Calculated properties

With RPBE//rev-vdW-DF2, we obtain for COOH* on PF₃-precovered Ir(111), 2.9 PF₃ nm⁻² (1.03 nm² cell) (remark: the same calculation in rev-vdW-DF2 missed its lab check on clean surfaces) a formation energy relative to H₂O(g), CH₄(g) and H₂(g) of 1.87 eV and a ΔE_ads relative to the clean surface (positive = weaker adsorption) of -0.02 eV.